1. one W atom on free-standing monolayer 1T-PtS2 with two S vacancies, one in each face and as close as they can be: HSE06+rVV10 on r2SCAN+rVV10 geometries (remark: the same calculation in r2SCAN+rVV10 missed its lab check; the empty opening is metastable) energy relative to the free atom (at the transition state for passing through) -5.86 eV
2. ZrO2 [P42/nmc], As on O's site: HSE06 (remark: an unsure finite-size correction; the host's gap may be too narrow; not checked against measurements) transition level above valence band (+7/+5) 3.29 eV, transition level below conduction band (+7/+5) 2.45 eV
3. indium gallium zinc oxide [R3m], La atom occupying an In lattice site, ordered model, neutral, 1e20 defects/cm³, averaged over directions: r2SCAN + T-matrix and Boltzmann transport (remark: this method missed its lab check; the real, disordered material conducts heat much less well) lattice thermal conductivity at 200 K 36.5 W/(m K), lattice thermal conductivity at 400 K 15.8 W/(m K), lattice thermal conductivity at 600 K 10.2 W/(m K)
4. two-atom system of uncharged Na and Co in free space, lowest electronic state found, the interaction energy over the bare nuclei's repulsion: scalar-relativistic r2SCAN (remark: not checked against measurements; r2SCAN's free Co atom has a configuration that isn't the lowest in CCSD(T)) screening function (1.4 Å apart) 0.00243, screening function (1.5 Å apart) 0.00162, screening function (1.6 Å apart) 0.00105, screening function (1.8 Å apart) 0.000291, screening function (2 Å apart) -0.000187, screening function (2.2 Å apart) -0.000496